According to PBEsol, tellurium trioxide [R-3c, No. 167] (-1.5% uniaxial strain along [0001]) has an energy relative to the unstrained cell of 1.524 meV/atom and a uniaxial stress, positive in tension of -2.719 GPa.

At the PBEsol level, indium(I) chloride [Cmcm, No. 63] (-0.75% biaxial strain in the (001) plane) shows an energy relative to the unstrained cell of 0.195 meV/atom and a mean in-plane stress, positive in tension of -0.154 GPa.

According to GFN1-xTB (tight binding), ordered Sn<sub>0.5</sub>Ge<sub>0.5</sub> [P-3m1, No. 164] (+1.6% biaxial strain in the (0001) plane, other dimensions held) has an energy relative to the unstrained cell of 4.866 meV/atom and a mean in-plane stress, positive in tension of 1.663 GPa.

According to MACE-MPA-0 (machine-learned potential), Mg<sub>2</sub>Cd<sub>2</sub>HgTe<sub>5</sub> [Imm2, No. 44] (+1.6% biaxial strain in the (100) plane) has an energy relative to the unstrained cell of 3.351 meV/atom and a mean in-plane stress, positive in tension of 0.935 GPa.